Calculated properties

OH-terminated amorphous HfO₂ (6.7 OH nm⁻²), reaction O-H* + ZrCp(NMe2)3 → O-Zr(C5H5)(NMe2)2* + HNMe2 (ZrCp(NMe2)3 = (cyclopentadienyl)tris(dimethylamido)zirconium) at a full inhibitor layer of aniline (bound by aniline + OH* → C6H6N* + H2O; 4.2 per nm²), lateral cell area 1.19 nm², under 10 Pa of gas / transition-state theory on optB88-vdW//r2SCAN+rVV10 (remark: not checked against measurements; a surface atom is drawn up, over an unknown barrier; from a constrained structure, not a true saddle; one patch of a glass that a learned potential made; with estimated vibrations) / log10(r_net / s⁻¹) per site at 150 °C, competing reactions neglected: -17.9 / log10(r_net / s⁻¹) per site at 250 °C, competing reactions neglected: -15.5 / log10(r_net / s⁻¹) per site at 350 °C, competing reactions neglected: -13.8